DFT results

PBE0-D4//rev-vdW-DF2 predicts that GeH4 as a crystalline solid (crystal of discrete molecules, P212121, 4 f.u. per primitive cell) (remark: the same calculation in rev-vdW-DF2 missed its lab check on differences between like compounds) has an E_sub (no ZPE or thermal corrections) of 22.1 kJ mol⁻¹, an enthalpy of sublimation at 298 K of 17.4 kJ mol⁻¹ and a D4 vdW part of the vibrationless sublimation energy of 22.5 kJ mol⁻¹. DFT-r2SCAN gives Cu substituting for Al at the Σ9 (221)[1-10] symmetric tilt grain boundary in CsCl-type NiAl (4.06 solute atoms per nm²) (remark: a lower structure may exist) a shortest Cu–Ni interatomic distance of 2.43 Å, a shortest Cu–Al interatomic distance of 2.46 Å, a Bader charge on the copper solute of -0.34 e and an increase in normal expansion over the pure, solute-free grain boundary of -0.13 Å. DFT-r2SCAN gives polar orthorhombic (Pca21) HfO2 ((101) film at -1% biaxial strain, single domain, axis 1 the long one and 3 along the polarization as counted from fluorite) (remark: not checked against measurements) an elastic stiffness coefficient c44 (Voigt notation) of 101 GPa, an elastic stiffness coefficient c55 (Voigt notation) of 99 GPa and an elastic stiffness coefficient c66 (Voigt notation) of 145 GPa. LAK predicts that Y_Si in the Mo(110)/a-SiO2/Mo(110) stack with 1.8 excess O per nm² (3.9 angstrom from the electrode's outer atomic plane at interface no. 1, inside non-crystalline SiO2, bonding partners 4 O, 8.9×10¹³ per square centimetre) (remark: one site in one model; the defect moves or rebonds away from this site) has a Bader charge transfer from defect to electrode, in electrons gained by the electrode of -0.44 and a Bader partial charge of Y of 2.28 e.